Calculated properties

Ca2ScO3 (Immm, No. 71) by r2SCAN, for the best-conducting or the mean polarisation → lowest plasmon excitation energy (polarization-averaged or polarized along the best-conducting direction) 2.36 eV
Mg3WO6 (R-3) by DFT-HSE06 → theoretical E_gap 4.8 eV